Task: estimate the rev-vdW-DF2 result for solid Ti(C10H18P3)2 (C10H18P3 has SMILES CC(C)(C)c1p[p-]c(C(C)(C)C)p1) (molecular crystal, space group C2221, 2 formula units per primitive cell, an ordered model of a disordered crystal) (remark: this method missed its lab check on differences between like compounds; this functional's sublimation energies depend on the pseudopotentials).
Answer: energy of sublimation in the static-lattice approximation 155.1 kJ/mol, heat of sublimation at 298 K (approximated as static energy − 2RT) 150.1 kJ/mol, cohesive energy of the crystal relative to unrelaxed molecules 165.5 kJ/mol and ΔE_relax (isolated molecule, crystal geometry → optimized geometry) -10.4 kJ/mol

Q: What does r²SCAN+rVV10//rev-vdW-DF2 give for solid C8H18Cl4Si2 (SMILES CC(C)(C)[Si](Cl)(Cl)[Si](Cl)(Cl)C(C)(C)C) (P1̄ molecular crystal with 1 formula unit in the primitive unit cell) (remark: the same calculation in rev-vdW-DF2 missed its lab check on differences between like compounds)?
A: The energy of sublimation in the static-lattice approximation is 98.2 kJ/mol and the sublimation enthalpy ΔH_sub at 298 K is 93.9 kJ/mol.

Q: What does PBE0-D4//rev-vdW-DF2 give for solid C12H27S3Sb (SMILES CC(C)(C)[S][Sb]([S]C(C)(C)C)[S]C(C)(C)C) (molecular crystal, space group P63, 2 formula units per primitive cell, an ordered model of a disordered crystal) (remark: the same calculation in rev-vdW-DF2 missed its lab check on differences between like compounds)?
A: The energy of sublimation in the static-lattice approximation is 114.4 kJ/mol, the heat of sublimation at 298 K (approximated as static energy − 2RT) is 109.5 kJ/mol and the static sublimation energy (D4 dispersion term only) is 121.9 kJ/mol.

Q: What does rev-vdW-DF2 give for solid Ir(cod)(C5H5) (molecular solid in P21/c, primitive cell of 4 formula units, assumed to pack like the corresponding cobalt compound) (remark: this method missed its lab check on differences between like compounds; this functional's sublimation energies depend on the pseudopotentials)?
A: The energy of sublimation in the static-lattice approximation is 105.6 kJ/mol, the heat of sublimation at 298 K (approximated as static energy − 2RT) is 100.7 kJ/mol, the cohesive energy of the crystal relative to unrelaxed molecules is 106.8 kJ/mol and the ΔE_relax (isolated molecule, crystal geometry → optimized geometry) is -1.2 kJ/mol.

Task: estimate the rev-vdW-DF2 result for the sublimation Cu2(C7H12N3)2(s) → Cu2(C7H12N3)2(g) (C7H12N3 has SMILES C1CN=C2[N-]CCCN2C1) (molecular crystal, SG P21/c, 2 f.u./primitive cell) (remark: this method missed its lab check on differences between like compounds; this functional's sublimation energies depend on the pseudopotentials).
Answer: energy of sublimation in the static-lattice approximation 170.2 kJ/mol, sublimation enthalpy ΔH_sub at 298 K 168.0 kJ/mol, cohesive energy of the crystal relative to unrelaxed molecules 174.1 kJ/mol and ΔE_relax (isolated molecule, crystal geometry → optimized geometry) -3.9 kJ/mol

Q: What does r²SCAN-D4//rev-vdW-DF2 give for solid Cu(C14H28N3OS)2 (C14H28N3OS has SMILES CC(C)N(C(=O)N=C([S-])N(C(C)C)C(C)C)C(C)C) (P1̄ molecular crystal with 1 formula unit in the primitive unit cell) (remark: the same calculation in rev-vdW-DF2 missed its lab check on differences between like compounds)?
A: The energy of sublimation in the static-lattice approximation is 186.0 kJ/mol, the sublimation enthalpy ΔH_sub at 298 K is 183.5 kJ/mol and the static sublimation energy (D4 dispersion term only) is 124.4 kJ/mol.

Task: estimate the PBE0-D4//rev-vdW-DF2 result for solid Ru(C5H4I)(C5H5) (C5H4I has SMILES Ic1cc[cH-]c1) (molecular crystal, space group Pc, 4 formula units per primitive cell, hypothetical packing copied from the Fe analogue) (remark: the same calculation in rev-vdW-DF2 missed its lab check on differences between like compounds).
Answer: energy of sublimation in the static-lattice approximation 93.3 kJ/mol, heat of sublimation at 298 K (approximated as static energy − 2RT) 88.4 kJ/mol and static sublimation energy (D4 dispersion term only) 99.2 kJ/mol

Q: What does rev-vdW-DF2 give for solid Zn(C7H9N)2(C2H3OS)2 (C7H9N has SMILES Cc1cncc(C)c1, C2H3OS has SMILES CC(=O)[S-]) (molecular crystal, space group P-1, 2 formula units per primitive cell) (remark: this method missed its lab check on differences between like compounds; this functional's sublimation energies depend on the pseudopotentials)?
A: The energy of sublimation in the static-lattice approximation is 189.9 kJ/mol, the heat of sublimation at 298 K (approximated as static energy − 2RT) is 185.0 kJ/mol, the cohesive energy of the crystal relative to unrelaxed molecules is 196.3 kJ/mol and the ΔE_relax (isolated molecule, crystal geometry → optimized geometry) is -6.4 kJ/mol.

Task: estimate the r²SCAN+rVV10//rev-vdW-DF2 result for solid Zr(C5H4tBu)2Cl2 (molecular crystal, space group P21, 2 formula units per primitive cell, hypothetical packing copied from the Ti analogue) (remark: the same calculation in rev-vdW-DF2 missed its lab check on differences between like compounds).
Answer: energy of sublimation in the static-lattice approximation 144.0 kJ/mol and heat of sublimation at 298 K (approximated as static energy − 2RT) 139.0 kJ/mol

Task: estimate the r²SCAN+rVV10//rev-vdW-DF2 result for solid Mo(C5H8N2)2(C5H7N2)2(NtBu)2 (C5H8N2 has SMILES Cc1cc(C)[nH]n1, C5H7N2 has SMILES Cc1cc(C)[n-]n1) (molecular crystal, space group Pc, 2 formula units per primitive cell) (remark: the same calculation in rev-vdW-DF2 missed its lab check on differences between like compounds).
Answer: energy of sublimation in the static-lattice approximation 181.5 kJ/mol and heat of sublimation at 298 K (approximated as static energy − 2RT) 176.6 kJ/mol

Task: estimate the PBE0-D4//rev-vdW-DF2 result for solid Zr(C7H14NO)4 (C7H14NO has SMILES CC(C)N=C([O-])C(C)C) (molecular crystal, SG P1̄, 4 f.u./primitive cell) (remark: the same calculation in rev-vdW-DF2 missed its lab check on differences between like compounds).
Answer: energy of sublimation in the static-lattice approximation 125.5 kJ/mol, heat of sublimation at 298 K (approximated as static energy − 2RT) 120.5 kJ/mol and static sublimation energy (D4 dispersion term only) 155.8 kJ/mol

Task: estimate the r²SCAN-D4//rev-vdW-DF2 result for solid Rh(C15H23Si2)(cod) (C15H23Si2 has SMILES C[Si](C)(C)c1cc([Si](C)(C)C)[c-]2ccccc12) (molecular solid in P21/c, primitive cell of 4 formula units, assumed to pack like the corresponding cobalt compound) (remark: the same calculation in rev-vdW-DF2 missed its lab check on differences between like compounds).
Answer: energy of sublimation in the static-lattice approximation 112.9 kJ/mol, heat of sublimation at 298 K (approximated as static energy − 2RT) 107.9 kJ/mol and static sublimation energy (D4 dispersion term only) 95.3 kJ/mol

Task: estimate the r²SCAN+rVV10//rev-vdW-DF2 result for solid In2(tmeda)(Me)6 (molecular crystal, space group P21/c, 2 formula units per primitive cell, hypothetical packing copied from the Ga analogue) (remark: the same calculation in rev-vdW-DF2 missed its lab check on differences between like compounds; the real compound may be bridged, and far less volatile).
Answer: energy of sublimation in the static-lattice approximation 129.0 kJ/mol and sublimation enthalpy ΔH_sub at 298 K 122.3 kJ/mol

Q: What does r²SCAN+rVV10//rev-vdW-DF2 give for solid Ti(C10H11)Cl3 (C10H11 has SMILES c1cc2c([cH-]1)C1CCC2C1) (molecular crystal, space group Pca21, 4 formula units per primitive cell) (remark: the same calculation in rev-vdW-DF2 missed its lab check on differences between like compounds)?
A: The energy of sublimation in the static-lattice approximation is 114.0 kJ/mol and the heat of sublimation at 298 K (approximated as static energy − 2RT) is 109.0 kJ/mol.

Task: estimate the r²SCAN-D4//rev-vdW-DF2 result for the sublimation Rh2(cod)2Cl2(s) → Rh2(cod)2Cl2(g) (molecular crystal, SG P21/c, 4 f.u./primitive cell) (remark: the same calculation in rev-vdW-DF2 missed its lab check on differences between like compounds).
Answer: energy of sublimation in the static-lattice approximation 133.0 kJ/mol, heat of sublimation at 298 K (approximated as static energy − 2RT) 128.1 kJ/mol and static sublimation energy (D4 dispersion term only) 90.1 kJ/mol

Task: estimate the r²SCAN-D4//rev-vdW-DF2 result for the sublimation 1/2 Co2(CO)8(s) → CoC4O4(g) (molecular crystal, space group P21/m, 4 formula units per primitive cell) (remark: the same calculation in rev-vdW-DF2 missed its lab check on differences between like compounds).
Answer: energy of sublimation in the static-lattice approximation 130.3 kJ/mol and sublimation enthalpy ΔH_sub at 298 K 123.2 kJ/mol